Computed values

According to r2SCAN, an ordered alloy with N on 1 of 8 P sites in InP in F-43m (neutral In8P7N cell of symmetry F-43m, in shear on (111) along [11-2], other stresses relaxed) has a τ$_{true}$(γ = 1.4%) of 0.37 GPa, a τ$_{true}$(γ = 3.5%) of 0.88 GPa, a τ$_{true}$(γ = 7%) of 1.65 GPa, a τ$_{true}$(γ = 10.5%) of 2.30 GPa, a τ$_{true}$(γ = 14%) of 2.84 GPa and a τ$_{true}$(γ = 17.5%) of 3.27 GPa.
At the r2SCAN level, boron monophosphide (BP) in F$\bar{4}$3m, No. 216 ((111)[$\bar{1}$$\bar{1}$2] shear loading, all other σ$_{ij}$ = 0) shows a τ$_{true}$(γ = 21%) of 35.5 GPa, a τ$_{true}$(γ = 24.5%) of 39.5 GPa, a τ$_{true}$(γ = 26.2%) of 40.5 GPa, a τ$_{true}$(γ = 28%) of 39.7 GPa and a τ$_{true}$(γ = 31.5%) of 29.2 GPa.
At the r2SCAN level, zinc monoselenide (ZnSe) in F$\bar{4}$3m, No. 216 ((111)[1$\bar{1}$0] shear loading, all other σ$_{ij}$ = 0) shows a τ$_{true}$(γ = 21%) of 3.89 GPa, a τ$_{true}$(γ = 24.5%) of 4.26 GPa, a τ$_{true}$(γ = 28%) of 4.55 GPa, a τ$_{true}$(γ = 31.5%) of 4.81 GPa, a τ$_{true}$(γ = 35%) of 5.01 GPa and a τ$_{true}$(γ = 38.5%) of 5.12 GPa.
At the PBEsol level, scandium(III) nitride (ScN) in Fm$\bar{3}$m, No. 225 ((110)[1$\bar{1}$0] shear loading, all other σ$_{ij}$ = 0) shows a τ$_{true}$(γ = 1.4%) of 2.23 GPa and a τ$_{true}$(γ = 3.5%) of 5.52 GPa.
At the r2SCAN level, columbium (Nb) in Im$\bar{3}$m, No. 229 ((112)[11$\bar{1}$] shear loading, all other σ$_{ij}$ = 0) (remark: the structure may change to another form before the highest stress) shows a τ$_{true}$(γ = 28%) of 11.4 GPa.
According to r2SCAN, diindium trioxide (In$_2$O$_3$) in Ia$\bar{3}$, No. 206 (bixbyite structure, shear on (011) along [1$\bar{1}$1], other stress components relaxed) has a τ$_{true}$(γ = 21%) of 11.9 GPa, a τ$_{true}$(γ = 24.5%) of 12.6 GPa and a τ$_{true}$(γ = 28%) of 12.2 GPa.
According to r2SCAN, boron nitride (BN) in P6$_3$mc, No. 186 (wurtzite, (10$\bar{1}$0)[$\bar{1}$2$\bar{1}$0] shear, all other stress components relaxed) has a τ$_{true}$(γ = 21%) of 69.7 GPa, a τ$_{true}$(γ = 22.8%) of 70.7 GPa and a τ$_{true}$(γ = 23.6%) of 69.3 GPa.
At the r2SCAN level, an ordered alloy formed by replacing 1 out of every 8 Ga atoms with Cd in gallium monoarsenide (GaAs) in F$\bar{4}$3m, No. 216 (neutral Ga$_7$CdAs$_8$ supercell, space group F$\bar{4}$3m, (111)[11$\bar{2}$] shear, all other stress components relaxed) shows a τ$_{true}$(γ = 1.4%) of 0.35 GPa, a τ$_{true}$(γ = 3.5%) of 0.85 GPa, a τ$_{true}$(γ = 7%) of 1.68 GPa, a τ$_{true}$(γ = 10.5%) of 2.49 GPa, a τ$_{true}$(γ = 14%) of 3.20 GPa and a τ$_{true}$(γ = 17.5%) of 3.83 GPa.
At the RPBE level, an ordered alloy formed by replacing 1 out of every 16 Ge atoms with Ti in germanium (Ge) in Fd$\bar{3}$m, No. 227 (neutral Ge$_{15}$Ti supercell, space group F$\bar{4}$3m, (111)[11$\bar{2}$] shear, all other stress components relaxed) shows a τ$_{true}$(γ = 18.4%) of 3.60 GPa, a τ$_{true}$(γ = 19.7%) of 3.67 GPa, a τ$_{true}$(γ = 20.4%) of 3.67 GPa, a τ$_{true}$(γ = 20.7%) of 3.64 GPa and a τ$_{true}$(γ = 21%) of 3.40 GPa.
At the r2SCAN level, beryllium selenide (BeSe) in F$\bar{4}$3m, No. 216 ((111)[$\bar{1}$$\bar{1}$2] shear loading, all other σ$_{ij}$ = 0) shows a τ$_{true}$(γ = 1.4%) of 0.68 GPa, a τ$_{true}$(γ = 3.5%) of 1.74 GPa, a τ$_{true}$(γ = 7%) of 3.63 GPa, a τ$_{true}$(γ = 10.5%) of 5.61 GPa, a τ$_{true}$(γ = 14%) of 7.65 GPa and a τ$_{true}$(γ = 17.5%) of 9.66 GPa.
At the r2SCAN level, Au in Fm-3m (in shear on (111) along [1-10], other stresses relaxed) (remark: so low a stress is rough, and there may be a later peak) shows a τ$_{true}$(γ = 9.4%) of 0.63 GPa, a τ$_{true}$(γ = 10.5%) of 0.60 GPa and a τ$_{true}$(γ = 14%) of 0.48 GPa.
According to PBEsol, tantalum trialuminide (TaAl$_3$) in I4/mmm, No. 139 (D0₂₂ structure, (001)[010] shear at a constant hydrostatic pressure of 4 GPa, other stresses relaxed, stress and strain measured from the pressurized state) has a τ$_{true}$(γ = 1.4%) of 1.68 GPa, a τ$_{true}$(γ = 3.5%) of 4.17 GPa, a τ$_{true}$(γ = 7%) of 8.10 GPa, a τ$_{true}$(γ = 10.5%) of 11.6 GPa, a τ$_{true}$(γ = 14%) of 14.6 GPa and a τ$_{true}$(γ = 17.5%) of 16.8 GPa.
At the PBEsol level, magnesium aluminium oxide (MgAl$_2$O$_4$) in Fd$\bar{3}$m, No. 227 (spinel, (111)[$\bar{1}$$\bar{1}$2] shear, all other stress components relaxed) shows a τ$_{true}$(γ = 1.4%) of 1.02 GPa, a τ$_{true}$(γ = 3.5%) of 2.64 GPa, a τ$_{true}$(γ = 7%) of 5.52 GPa, a τ$_{true}$(γ = 10.5%) of 8.53 GPa, a τ$_{true}$(γ = 14%) of 11.5 GPa and a τ$_{true}$(γ = 17.5%) of 14.3 GPa.
According to r2SCAN, Ru in P63/mmc (in shear on (11-20) along [0001], other stresses relaxed) (remark: past the first instability in r2SCAN) has a τ$_{true}$(γ = 14%) of 20.6 GPa, a τ$_{true}$(γ = 17.5%) of 21.4 GPa, a τ$_{true}$(γ = 19.2%) of 20.9 GPa and a τ$_{true}$(γ = 21%) of 19.4 GPa.
According to r²SCAN+rVV10, elemental phosphorus (P) in Cmce, No. 64 (A17 structure with a shortest and b longest, sheared along [101] on (010), other stresses relaxed) has a τ$_{true}$(γ = 15.8%) of 0.68 GPa and a τ$_{true}$(γ = 17.5%) of 0.62 GPa.
According to PBEsol, Ti$_2$AlN in P6$_3$/mmc, No. 194 (MAX phase, shear system (10$\bar{1}$0)[$\bar{1}$2$\bar{1}$0], all other stress components held at zero) has a τ$_{true}$(γ = 21%) of 21.1 GPa, a τ$_{true}$(γ = 24.5%) of 22.0 GPa, a τ$_{true}$(γ = 26.2%) of 21.8 GPa and a τ$_{true}$(γ = 28%) of 20.6 GPa.